Calculated properties

When Pb<sub>2</sub>InUS<sub>6</sub> (#146) is calculated with r2SCAN+rVV10, the electron effective mass m* is 2.60 m_e.